Calculated properties

1. ordered Cd0.5Hg0.5GeP1.5As0.5 (P1), at the lattice parameters of ZnHgGe2P3As: PBEsol m_h* (harmonic average over directions) 0.107 m_e